Calculated properties

## CuNi₃O₆ (Cmmm)
r2SCAN+U results
formation energy: -0.77 eV/atom

## TiAuGa (F4̄3m)
r²SCAN results
formation energy: -0.47 eV/atom

## Ti₂MnCu (P4/mmm)
r²SCAN results
formation energy: -0.07 eV/atom

## MgZr₅ (Cm)
r²SCAN results
formation energy: 0.04 eV/atom